Computed values

| compound | space group | theory | result |
|---|---|---|---|
| GdB6O9(OH)3 | R3c | r2SCAN | spontaneous magnetization 0.38 T |
| C₈H₁₁ClCoN₃O₅P | C2/m, no. 12 | r2SCAN+rVV10 | spontaneous magnetization 0.11 T |
| Bi₆ZrO₁₂ | R-3, no. 148 | r2SCAN | spontaneous magnetization 0.079 T; spin polarisation P(EF) -64 % |
| V2Mn3CoGa2 | R3m | r2SCAN | spontaneous magnetization 0.84 T; spin polarisation P(EF) 12 % |
| CePtSnH2 | P63/mmc | r2SCAN | spontaneous magnetization 0.14 T; spin polarisation P(EF) 34 % |
| Cs₃Na₃MnCl₈ | R-3m, no. 166 | r2SCAN+U+rVV10 | spontaneous magnetization 0.13 T |
| EuY₂Te₄ | P2/m, no. 10 | r2SCAN+rVV10 | spontaneous magnetization 0.33 T; spin polarisation P(EF) 90 % |
| Y8PdCu2 | C2/m | r2SCAN | spontaneous magnetization 0.035 T; spin polarisation P(EF) -2 % |